Calculated properties

compound & space group & case & theory & remark & calculated band gap [eV] \\
\hline
SmBiO2S & P3m1 & - & HSE06 hybrid DFT & 4f levels left out & 3.4 \\
RbAu & I41/amd & - & r2SCAN meta-GGA & - & 0.3 \\
CdLi₄P₂ & R3m, No. 160 & - & G0W0 with spin-orbit coupling & - & 2.0 \\
PICl6 & P-421m & - & HSE06 hybrid DFT & - & 3.3 \\
W₃O₁₂B₂ & Cm, No. 8 & - & HSE06 hybrid DFT & - & 3.8 \\
La2Cd3In & Pmm2 & no spin & r2SCAN meta-GGA & - & 0.0 \\
Sn₂SrP₂ & R3̄m, No. 166 & - & HSE06+D3 & - & 0.0 \\
Ti₂Ca₅As₆ & Pbam, No. 55 & - & HSE06 hybrid DFT & - & 1.4 \\